DFT results

1. Ti11O14 in C2/m, (11-1) surface: r²SCAN surface formation energy 1.22 J m⁻²